Crystal & Space group & Case & measured & Method & Result \\
\hline
Rb2KRuO4 & C2 & - & - & r²SCAN & electron effective mass for density of states calculations 9.2 m_e; effective density of states in the conduction band at room temperature 7e+20 per cm³; E(next same-spin CB) − E(lowest CB) 0.02 eV; hole effective mass 14 m_e; density-of-states mass md* for holes 11 m_e; NV (300 K) 8.8e+20 per cm³ \\
RbTi4O8 & Cm & - & - & r2SCAN+U & E_hull 2 meV/atom; theoretical density 4.29 g/cm^3 \\
Sr2Pd6As & C2/m & - & - & r²SCAN & single-crystal elastic constant C46 -7.8 GPa \\
LaMg4Ga2 & Cmmm & - & - & r²SCAN & spectral position of the reflectivity minimum 520 nm; minimum reflectance of the dip 61 % \\
Zr3Rh4Si4 & Immm & - & - & r²SCAN & mean atoms-in-molecules (AIM) basin volume for Zr 13.5 Å³; mean atoms-in-molecules (AIM) basin volume for Rh 18.1 Å³; mean atoms-in-molecules (AIM) basin volume for Si 14.7 Å³ \\
Sb3AsS6 & P21/m & - & - & r2SCAN+rVV10 & mean atoms-in-molecules (AIM) basin volume for Sb 22.3 Å³; mean atoms-in-molecules (AIM) basin volume for As 18.8 Å³; mean atoms-in-molecules (AIM) basin volume for S 26.9 Å³ \\
KGaBr4 & R3c & - & - & r2SCAN+rVV10 & occupied Br 4p band center relative to the valence band maximum -1.16 eV \\
SrCaAg2Bi2 & P-3m1 & - & - & r2SCAN+rVV10 & density of states at the Fermi energy including spin-orbit interaction 0.05 per eV per atom \\
NiAu2Zn & P4mm & - & - & r²SCAN & DOS at EF 0.42 per eV per atom \\
LaYCuSi3 & Fmmm & - & - & r²SCAN & unscreened plasma frequency 2.68 eV; square root of the mean-square Fermi velocity 4.29 ×10⁵ m/s; product of resistivity and mean free path 32.0 ×10⁻¹⁶ Ω m²; lowest plasma frequency ωp 2.51 eV; highest plasma frequency ωp in any direction 2.77 eV; resistivity scaling figure of merit ρλ for the best axis 30.5 ×10⁻¹⁶ Ω m² \\
BaSnO3 & C2/c & Mössbauer hyperfine parameters of 119Sn & - & r²SCAN & average isomer shift relative to CaSnO3 or SnO2 0.30 mm/s \\
Ba3Ag2In4 & C2/m & - & - & r²SCAN & n(In 5p) per atom summed over filled states 2.6; centroid of the occupied In 5p PDOS (EF = 0) -1.59 eV \\
TiAu & P4/mmm & - & - & r²SCAN & mean atoms-in-molecules (AIM) basin volume for Ti 11.0 Å³; mean atoms-in-molecules (AIM) basin volume for Au 22.9 Å³ \\
MgAg2Ga & Fm-3m & - & - & r²SCAN & absorption cross section per particle volume (C_abs/V) for a small sphere immersed in water, 400 to 700 nm 10 μm²/μm³; absorption cross section per particle volume (C_abs/V) for a small sphere immersed in water, 700 to 1350 nm 7.5 μm²/μm³ \\
Ca2NiPtSn4 & Amm2 & - & - & r²SCAN & ε2^inter(0.5 eV) 38; ε2^inter(0.75 eV) 29; ε2^inter(1 eV) 20; ε2^inter(1.25 eV) 19; ε2^inter(1.5 eV) 18; ε2^inter(2 eV) 19 \\
ZrS2 & C2/m & - & ZrS2 (P-3m1): refractive index = 3.14 (in the basal plane) & r2SCAN shifted to the HSE06 gap & principal index of refraction at λ = 589 nm with vibration direction 12° from c 3.51; n (λ = 589 nm, E at 13° to a) 3.74; real part of the refractive index for E ∥ b at 589 nm 3.91 \\
ZrNi4Ag & F-43m & - & - & r²SCAN & single-crystal elastic constant C11 294 GPa; single-crystal elastic constant C12 137 GPa; single-crystal elastic constant C44 101 GPa \\
Pu2Ti2O5S2 & I4/mmm & - & - & r²SCAN & unscreened plasma frequency 0.58 eV; square root of the mean-square Fermi velocity 1.79 ×10⁵ m/s; product of resistivity and mean free path 290 ×10⁻¹⁶ Ω m²; lowest plasma frequency ωp 0.07 eV; highest plasma frequency ωp in any direction 0.71 eV; resistivity scaling figure of merit ρλ for the best axis 195 ×10⁻¹⁶ Ω m² \\
La3Ir5Al6 & Pmmn & - & - & r²SCAN & unscreened plasma frequency 3.40 eV; square root of the mean-square Fermi velocity 4.10 ×10⁵ m/s; product of resistivity and mean free path 18.8 ×10⁻¹⁶ Ω m²; lowest plasma frequency ωp 1.68 eV; highest plasma frequency ωp in any direction 5.06 eV; resistivity scaling figure of merit ρλ for the best axis 8.86 ×10⁻¹⁶ Ω m² \\
C14H9N3O3 & P21 & - & - & r2SCAN+rVV10 & first-neighbor distance r(C–H) 1.08 Å; first-neighbor distance r(O–N) 1.22 Å; first-neighbor distance r(C–N) 1.30 Å; first-neighbor distance r(C–O) 1.36 Å; smallest carbon–carbon separation d_min 1.38 Å \\
MnPd6In5 & Cmmm & - & - & r2SCAN + SOC & magnetocrystalline anisotropy coefficient 0.051 MJ/m³; magnetic anisotropy ΔE 0.065 meV per magnetic atom; μ₀H_a 0.50 T; magnetic hardness parameter 0.99; theoretical (BH)_max 13 kJ/m³; total spin magnetisation (μ₀M_spin) 0.26 T \\
Ba6Gd2W3O18 & R-3m & - & - & r²SCAN & valence band edge splitting ΔEv between spin channels 0.14 eV; energy of the other spin channel's band edge above the conduction band minimum 0.02 eV \\
ordered Mg0.5Hg0.5S & Cm & - & - & r2SCAN shifted to the HSE06 gap & long-wavelength index of refraction 2.47; high-frequency dielectric constant 6.09; index of refraction at 589 nm 2.65; birefringence in the long-wavelength limit 0.640; birefringence at 589 nm 0.815; direct absorption onset at α = 1 μm⁻¹ 2.60 eV \\
CuAuSn2Se4 & Fmm2 & - & - & HSE06 & computed band-gap energy (incl. SOC) 0.00 eV \\